Computed values

| Formula | Case | Method | Scissile Br–Br bond length in the transition-state geometry [Å] |
|---|---|---|---|
| H/Si(100)-(2×1) with H-Si-Si-H dimers | etch step Br2(g) → Br (on a further Si) + Br (on a further Si), with the surface's Si-Si parted, and Si-H formed (the first reaction of Br2 near the Si-Si back bond of (*Si)SiBr3; once the site has reacted with 2 HBr), simulation box with 1.18 nm² in-plane area | r²SCAN+rVV10 | 3.25 |